First-principles data

Crystal	Symmetry	Functional	Remark	Mean electron mass [m_e]
KRhS2	R-3m, rhombohedral	TASK	-	0.53
GaAl4P5	I-4	DFT (PBEsol)	doubtful	0.32
In5P2As2Sb	Imm2	mTASK	-	0.05
Be2SiCN4	I212121	DFT (PBEsol)	doubtful	1.81
MnZnSe2	P-4m2	hybrid DFT (HSE06)	not the ground state	0.20
Ag2HgSiS4	I-42m, tetragonal	hybrid DFT (HSE06)	-	0.21
PoTe3Se8	C2	r2SCAN+D3(BJ)	-	0.15
SrCaZnBiAs	Cmc21, orthorhombic	HISS	-	0.29
SrCaGaSbO6	I-4, tetragonal	r2SCAN+D3(BJ)	-	0.34
AgGeSeF	P4/nmm	DFT (LDA)	-	0.57
Rb2LaYO4	P2/m, monoclinic	TASK	doubtful	0.67
CaSnP2	I-42d	DFT (PBEsol)	-	0.70
K3TaTe4	I-43m	DFT (PBEsol)	-	0.75
ScZnInO4	Imma, orthorhombic	DFT (r2SCAN)	-	0.30
Pb4GeS3Se2	I4mm, tetragonal	DFT (r2SCAN)	-	0.30
MgSiO3	R32, rhombohedral	DFT (PBEsol)	-	0.38